DFT results

compound	symmetry	theory	result
tetragonal Rh₃Mg₄	I4/mmm	DFT (r2SCAN)	bare intraband plasma frequency ħω_p 5.72 eV; minimum Drude plasma frequency over polarization directions 5.56 eV; lowest-energy plasmon 14.65 eV; localized surface plasmon resonance quality factor −ε_1/ε_2 at 633 nm 0.44; solar absorptivity of the opaque material 36 %; visible light transmission (VLT) through a 10 nm film 34 %
orthorhombic NiMo₃	Cmmm	DFT (r2SCAN)	bare intraband plasma frequency ħω_p 6.70 eV; minimum Drude plasma frequency over polarization directions 5.85 eV; lowest-energy plasmon 11.16 eV; localized surface plasmon resonance quality factor −ε_1/ε_2 at 633 nm 0.04; solar absorptivity of the opaque material 33 %; visible light transmission (VLT) through a 10 nm film 13 %
rhombohedral PdCa₂Si	R3m	r2SCAN+rVV10	bare intraband plasma frequency ħω_p 3.91 eV; minimum Drude plasma frequency over polarization directions 2.55 eV; lowest-energy plasmon 4.05 eV; above-plasmon transparency window width 0.00 eV; localized surface plasmon resonance quality factor −ε_1/ε_2 at 633 nm 1.1; solar absorptivity of the opaque material 39 %
hexagonal SnInZr₄N₂	P6̄m2	DFT (r2SCAN)	bare intraband plasma frequency ħω_p 4.22 eV; minimum Drude plasma frequency over polarization directions 2.60 eV; lowest-energy plasmon 14.50 eV; solar absorptivity of the opaque material 42 %; visible light transmission (VLT) through a 10 nm film 22 %; spectral width of the hyperbolic regime 0.00 eV